Calculated properties

Within HSE06, AlCoNbRu (Pmmm) is found to have a longitudinal speed of sound in a polycrystal of 6.415 km/s, a transverse speed of sound in a polycrystal of 3.591 km/s and an elastic Debye temperature of 492.9 K.

Within PBEsol, La3Ni2S6 (I4/mmm) is found to have a density of states within about 0.4 eV of the Fermi level of 0.564 states/eV per atom, a shear modulus (Hill average) of 30.73 GPa, a Young's modulus (Hill average) of 81.73 GPa, an elastic constant C11 of 124.5 GPa, an elastic constant C12 of 80.04 GPa and an elastic constant C13 of 47.09 GPa.

Within PBEsol, MoTi5 (P-3m1) (remark: doubtful: the cell is unstable against strain in DFT) is found to have an elastic constant C11 of 121.7 GPa, an elastic constant C12 of 171.1 GPa, an elastic constant C13 of 111.4 GPa, an elastic constant C33 of 191.6 GPa and an elastic constant C44 of 19.52 GPa.

Within mBJ, As3Mg2Sb (Cmc21) is found to have an electron effective mass of 0.47 electron masses.

Cl6LuNa3 (R-3) was studied in LDA, where its formation energy equals -2.14 eV per atom.

Within HISS+SOC, Sr4AuZn3 (Pmm2) is found to have a theoretical band gap of 0.00 eV.

AgAl6Co5 (Cmmm) was studied in LDA, where its density of states within about 0.4 eV of the Fermi level equals 0.582 states/eV per atom, its spin polarisation near the Fermi level equals 7.38 % and its largest spin moment on one atom equals 0.364 μB.

Within r2SCAN, Mn7Pd9 (I4/mmm) (under an applied pressure of 3 GPa) (remark: not the ground state) is found to have a magnetic moment of 2.02 μB per atom.

Within SevenNet-l3i5 (machine-learned potential), Co4FeGa5 (P4/mmm) is found to have a volume of 12.0 Å³ per atom.

Co5Fe5NiPt (Imm2) ((001)-plane biaxial strain: +0.5%) was studied in PBEsol, where its lattice constant a equals 3.929 Å, its lattice constant b equals 3.932 Å, its lattice constant c equals 17.61 Å, its density equals 10.11 g/cm³, its mean distance to the nearest neighbour equals 2.413 Å and its shortest distance from Pt to its first shell of neighbours equals 2.549 Å.

Within rVV10, C9H6FeO8 (P-1) (under an applied pressure of 0.5 GPa) (remark: without LO-TO splitting) is found to have a highest zone-center phonon of 3114 cm⁻¹.

Within r2SCAN, Mn2Co2Al7 (C2/m) (+1% biaxial strain in the (001) plane) is found to have a lattice constant a of 6.282 Å, a lattice constant b of 7.786 Å, a lattice constant c of 6.404 Å, a density of 4.557 g/cm³, a mean distance to the nearest neighbour of 2.452 Å and a shortest distance from Al to its first shell of neighbours of 2.425 Å.

PtPd2NiGe4 (Pm) (+4.5% uniaxial strain along [001]) was studied in HSE06, where its theoretical band gap equals 0.00 eV.

Within r2SCAN, VPd5 (Cmmm) (-2.4% biaxial strain in the (100) plane, other dimensions held) is found to have a magnetic moment of 0.21 μB per atom.

Within PBEsol+DMFT, Mn3MoO6 (R-3) is found to have a largest lasting moment of a d shell in the paramagnet of 4.800 μB and a largest instantaneous moment of a d shell of 4.821 μB.

PtLi7 (Fm-3m) (+3% biaxial strain in the (001) plane, other dimensions held) was studied in MACE-MPA-0 (machine-learned potential), where its energy relative to the unstrained cell equals 4.796 meV/atom and its mean in-plane stress, positive in tension equals 1.530 GPa.